Computed values

DFT-r2SCAN run on Ta5Ni13Pd2 (space group Pmmn) finished: shear modulus = 85 GPa, Young's modulus = 228 GPa
r²SCAN+rVV10 run on BaRuGeO (space group P4/nmm) finished: shear modulus = 42 GPa, Young's modulus = 112 GPa
DFT-r2SCAN run on orthorhombic OsZnO4 (space group Cmmm, no. 65) finished: shear modulus = 77 GPa, Young's modulus = 204 GPa
DFT-r2SCAN run on orthorhombic Al7Ga8Ge2SiAs14 (space group Fmm2, no. 42) finished: shear modulus = 40 GPa, Young's modulus = 101 GPa
r²SCAN+rVV10 run on Cd4(BH4)I7 (space group P3m1) finished: shear modulus = 8 GPa, Young's modulus = 20 GPa
DFT-r2SCAN run on trigonal GaBeCuSrSe4 (space group P3_1, no. 144) finished: shear modulus = 30 GPa, Young's modulus = 77 GPa
DFT-r2SCAN run on tetragonal PaYAs2 (space group P4/nmm, no. 129) finished: shear modulus = 58 GPa, Young's modulus = 145 GPa
DFT-r2SCAN run on Be4GeN4 (space group P42/nmc) finished: shear modulus = 161 GPa, Young's modulus = 384 GPa